Task: estimate the hybrid DFT (HSE06) result for the P(Bi) defect in Bi2Se3O10 [C2/c, no. 15] (1 in every 4 substituted) (remark: doubtful: the result may have an error that comes from the set-up or the analysis).
Answer: mean distance from the doped site to its 7 nearest neighbours 2.464 Å

Task: estimate the DFT-PBEsol result for the La(Ca) defect in CuCaF5 [P-1, no. 2] (1 in every 4 substituted) (remark: not the ground state).
Answer: mean distance from the doped site to its 7 nearest neighbours 2.356 Å

Q: What does hybrid DFT (HSE06) give for the Br(O) defect in Sc2BaO4 [I4_1/amd, no. 141] (1 in every 16 substituted)?
A: The mean distance from the doped site to its 7 nearest neighbours is 2.974 Å and the change in volume per atom is 5.760 %.

Q: What does hybrid DFT (HSE06) give for the Mo(Ca) defect in Al2CaO4 [P2_1/m, no. 11] (1 in every 4 substituted) (remark: doubtful: the result may have an error that comes from the set-up or the analysis)?
A: The mean distance from the doped site to its 7 nearest neighbours is 2.468 Å.